## MoP<sub>2</sub> (molybdenum diphosphide) (space group C2/m)
PBEsol+SOC results
density of electronic states g(E) within roughly 0.2 eV on either side of the Fermi level: 0.241 states/eV per atom

## GaRhZr (space group P6<sub>3</sub>/mmc)
vdW-DF-C09 results
density of electronic states g(E) within roughly 0.2 eV on either side of the Fermi level: 0.571 states/eV per atom
total-energy difference E − E_P-62m: 54.91 meV per atom

## ZrNiGeAs (space group P4/nmm)
TASK results
remark: doubtful: the run may have ended in a false, metastable or unconverged electronic or spin state
density of electronic states g(E) within roughly 0.2 eV on either side of the Fermi level: 0.598 states/eV per atom
spin polarisation in the vicinity of the Fermi level: -48.64 %
largest atomic spin magnetic moment: 0.243 Bohr magnetons

## Ga<sub>2</sub>HgNiSr (space group P4/mmm)
rSCAN results
density of electronic states g(E) within roughly 0.2 eV on either side of the Fermi level: 0.523 states/eV per atom

## Ta5Sn (space group Cmmm)
r2SCAN meta-GGA results
density of electronic states g(E) within roughly 0.2 eV on either side of the Fermi level: 0.627 states/eV per atom

## GaMg (space group C2/m), uniaxial strain ε = -0.8% along [001]
LAK results
density of electronic states g(E) within roughly 0.2 eV on either side of the Fermi level: 0.336 states/eV per atom
mean Fermi speed: 11.67 10⁵ m/s

## LiAu<sub>9</sub> (space group Pmmm)
DFT (PBEsol) results
density of electronic states g(E) within roughly 0.2 eV on either side of the Fermi level: 0.281 states/eV per atom

## Pt<sub>2</sub>PuSi<sub>2</sub> (space group P4/nmm), under biaxial strain of +1.5% in the (001) plane
DFT (PBEsol) results
remark: not the ground state
density of electronic states g(E) within roughly 0.2 eV on either side of the Fermi level: 2.232 states/eV per atom
spin polarisation in the vicinity of the Fermi level: 79.89 %
largest atomic spin magnetic moment: 4.948 Bohr magnetons
strain energy: 4.006 meV per atom
⟨σ<sub>∥</sub>⟩ (tension positive): 2.458 GPa